DFT results

With PET-OMat-S (machine-learned potential), we obtain for InB₅PSb₅ (#156) (remark: without LO-TO splitting) an ω_max(Γ) of 728 cm⁻¹. Calculations on Nb₂MoRu (#225) with HSE06 yield a formation enthalpy of -0.38 eV atom⁻¹. Calculations on NaTbTe₂ (#166) with MACE-MPA-0 (machine-learned potential) yield an atomic volume of 32.6 Å³/atom. With evGW0@r2SCAN, we obtain for SrCa₂Al₄O₉ (#155) a calculated direct gap Eg,dir of 5.390 eV. With PBEsol, we obtain for HfWO₅ (#8) a formation enthalpy of -2.70 eV atom⁻¹. With r2SCAN, we obtain for KScSiSe2S2 (P21) a hole conductivity effective mass (directional harmonic mean) of 1.338 m0. With PBEsol, we obtain for FeCo2Ga3 (P4/mmm) (remark: doubtful) an optical constant k at λ = 589 nm of 2.974 and a n at 193 nm of 2.672. Calculations on BaSrCa₂Zn₄Ge₄ (#12) (using the BaSrCa₂Zn₄Sn₄ cell parameters) with r2SCAN (remark: doubtful) yield a density of states within about 0.4 eV of the Fermi energy of 0.144 states/eV per atom.